Simulation summary

At the r²SCAN level, Co$_{3}$Pt (space group I4/mmm) shows a volume of 12.2 Å³/atom.
At the r²SCAN level, NaAgPdF6 (space group P-31c) shows a volume of 14.1 Å³/atom.
According to r²SCAN, CeNi$_{2}$Sn (space group Pmma) has a volume of 18.9 Å³/atom.
At the r²SCAN level, CaO$_{6}$SnW (space group P-31c) shows a volume of 13.3 Å³/atom.
According to r²SCAN, As$_{3}$CuLa$_{2}$Ni$_{4}$ (space group P-4m2) has a volume of 16.6 Å³/atom.
According to r²SCAN, YHfCu2 (space group P4/mmm) has a volume of 18.7 Å³/atom.
At the r²SCAN level, BaGa$_{3}$Os (space group Pm-3m) shows a volume of 22.8 Å³/atom.
According to r²SCAN+rVV10, AsSn$_{2}$Te$_{3}$Y$_{6}$ (space group C2/m) has a volume of 28.8 Å³/atom.